Simulation summary

Calculations on BaBi2Cl8 (#12) with AM05 yield a formation energy per atom of -1.42 eV atom⁻¹.